| Formula | Space group | System | Functional | Net moment [μB/atom] |
|---|---|---|---|---|
| Cs2FeF6 | P-3m1 | (11-20) surface, 12.2 Å film | PBEsol | 0.4 |
| LaFeCN | P4/nmm | (100) surface, 5.4 Å film | r2SCAN+rVV10 | 0.6 |